DFT results

formula  space group  functional  log moment slope with log volume  hydrostatic bulk modulus [GPa]
Ba6AgN  R-3  r2SCAN  -0.29  14.1
Zr2CoCu  P21/m  r2SCAN  8.15  123
Sc6InSi2  Immm  r2SCAN  0.55  78.9
CoRhPt6  P4/mmm  r2SCAN  1.53  247
PbNi(SeO3)2  Cmc21  r²SCAN+U  -0.01  64.0
MgFe2AsO4  C2/c  r²SCAN+U  0.08  123
Sc2CrRh5B2  P4/mbm  r2SCAN  0.92  198
BaSr2O  Fd-3m  r²SCAN+rVV10  -0.22  25.7